{"compound": "shorted MIM capacitor with a wurtzite ZnO(0001) dielectric and Mo(110) electrodes", "system": "8 cation planes thick, bcc Mo strained to fit the film, single domain, planes counted from the interface that the polarization points away from", "method": "r2SCAN+rVV10", "remark": "not checked against measurements; an interface reacted", "mean net Bader charge on the cations of cation layer 7 [e]": 1.19, "mean net Bader charge on the cations of cation layer 8 [e]": 0.62}
{"compound": "short-circuited Fe(001)/KNbO3(001)/Fe(001) capacitor with a tetragonal P4mm film", "system": "17 cation planes thick, ending in NbO2, bcc Fe strained to fit the film, abrupt single-domain model, planes counted from the interface that the polarization points away from", "method": "r2SCAN+rVV10", "remark": "not checked against measurements", "mean net Bader charge on the cations of cation layer 7 [e]": 2.87, "mean net Bader charge on the cations of cation layer 8 [e]": 0.83, "mean net Bader charge on the cations of cation layer 9 [e]": 2.87, "mean net Bader charge on the cations of cation layer 10 [e]": 0.83, "mean net Bader charge on the cations of cation layer 11 [e]": 2.87, "mean net Bader charge on the cations of cation layer 12 [e]": 0.83}
{"compound": "ferroelectric orthorhombic (Pca2_1) HfO2(001) sandwiched between short-circuited Co-terminated CoSi2(001) electrodes", "system": "8 cation planes thick, fluorite-type CoSi2 strained to fit the film, abrupt single-domain model, polarization counted from cubic fluorite, polarized from bottom to top, with one O moved from the film's outermost layer into the electrode at the bottom interface, one per 52 Å², neutral cell, planes counted from the interface that the polarization points away from", "method": "r2SCAN+rVV10", "remark": "not checked against measurements; the electrode is strained by up to 5.6%", "mean net Bader charge on the cations of cation layer 7 [e]": 2.66, "mean net Bader charge on the cations of cation layer 8 [e]": 2.40}
{"compound": "shorted MIM capacitor with a wurtzite Ga0.67Sc0.33N(0001) dielectric and W(110) electrodes", "system": "8 cation planes thick, ordered alloy with zigzag chains of the rarer cation, bcc W strained to fit the film, single domain, planes counted from the interface that the polarization points away from", "method": "r2SCAN+rVV10", "remark": "not checked against measurements; an interface reacted", "mean net Bader charge on the cations of cation layer 7 [e]": 1.69, "mean net Bader charge on the cations of cation layer 8 [e]": 1.34}
{"compound": "MFM capacitor at V = 0 (film: Pca21 ZrO2 (001), both electrodes: W (110))", "system": "8 cation planes thick, bcc W strained to fit the film, abrupt single-domain model, polarization counted from cubic fluorite, polarized from bottom to top, with one O moved from the film's outermost layer into the electrode at the top interface, one per 80 Å², neutral cell, planes counted from the interface that the polarization points away from", "method": "r2SCAN+rVV10", "remark": "not checked against measurements", "mean net Bader charge on the cations of cation layer 7 [e]": 2.67, "mean net Bader charge on the cations of cation layer 8 [e]": 2.22}
{"compound": "TaN/Al0.86B0.14N/TaN stack in short circuit ((0001)-oriented wurtzite film, Ta-terminated (111) electrodes)", "system": "8 cation planes thick, ordered alloy with zigzag chains of the rarer cation, rock-salt TaN strained to fit the film, single domain, planes counted from the interface that the polarization points away from", "method": "r2SCAN+rVV10", "remark": "not checked against measurements; an interface reacted", "mean net Bader charge on the cations of cation layer 7 [e]": 2.36, "mean net Bader charge on the cations of cation layer 8 [e]": 1.80}
{"compound": "MFM capacitor at V = 0 (film: Pca21 Hf0.5Zr0.5O2 (001), both electrodes: TiN (111) with Ti termination)", "system": "8 cation planes thick, ordered alloy, rock-salt TiN strained to fit the film, abrupt single-domain model, polarization counted from cubic fluorite, with 1/2 O added and 1/2 H added for each outermost cation at its top interface, polarized away from the top interface, planes counted from the interface that the polarization points away from", "method": "r2SCAN+rVV10", "remark": "not checked against measurements; the film became distorted at an interface", "mean net Bader charge on the cations of cation layer 7 [e]": 2.53, "mean net Bader charge on the cations of cation layer 8 [e]": 1.95}
{"compound": "MFM capacitor at V = 0 (film: Pca21 ZrO2 (001), both electrodes: TiN (111) with Ti termination)", "system": "10 cation planes thick, rock-salt TiN strained to fit the film, abrupt single-domain model, polarization counted from cubic fluorite, planes counted from the interface that the polarization points away from", "method": "r2SCAN+rVV10", "remark": "not checked against measurements", "mean net Bader charge on the cations of cation layer 7 [e]": 2.68, "mean net Bader charge on the cations of cation layer 8 [e]": 2.67, "mean net Bader charge on the cations of cation layer 9 [e]": 2.63, "mean net Bader charge on the cations of cation layer 10 [e]": 1.90}